Task: estimate the B3LYP-D4/C-PCM result for the first transition state in the aqueous cleavage of the Al-O bond of Al(OH)2(H2O)-OAl(OH)2(H2O) (a cluster model of Al2O3) by H2O2 (keeping its O-O bond) (3 further explicit waters, etchant at 1 mol/L, a path on which the metal first binds the new group; at this point: Al-O forms).
Answer: Al–O_LG distance (LG: leaving group) 1.798 Å, magnitude of the imaginary frequency ν‡ 65 1/cm, incipient Al–O bond length 2.798 Å and angle between the incoming and leaving groups at the reaction center 78 deg

Task: estimate the B3LYP-D4/C-PCM result for the first transition state in the aqueous cleavage of the Al-O bond of Al(OH)2(H2O)-OSi(OH)3 (a cluster model of a silicate of Al) by oxalic acid (3 further explicit waters, etchant at 1 mol/L, a path on which the metal first binds the new group; at this point: Al-O forms).
Answer: Al–O_LG distance (LG: leaving group) 1.721 Å, magnitude of the imaginary frequency ν‡ 114 1/cm, incipient Al–O bond length 2.604 Å and angle between the incoming and leaving groups at the reaction center 80 deg

Task: estimate the B3LYP-D4/C-PCM result for the third transition state in the aqueous cleavage of the Al-O bond of [Al(OH)3-OSi(OH)3]⁻ (a cluster model of a silicate of Al) by HF with H3O⁺ (3 further explicit waters, etchant at 1 mol/L, its parts already together, a path on which the metal first binds the new group; at this point: Al-O breaks).
Answer: Al–O_LG distance (LG: leaving group) 2.442 Å and magnitude of the imaginary frequency ν‡ 63 1/cm

Q: What does ωB97X-D3(BJ) give for the transition state of the gas-phase ligand exchange Rh(acac)(cod) + AlH3 → RhH(cod) + AlH2(acac) (singlet path, step 2 of 2; acac: acetylacetonate, cod: 1,5-cyclooctadiene)?
A: The r(Al–O) for the bond made in the reaction is 1.82 Å and the Al–O Mayer BO (bond made in the reaction) is 0.81.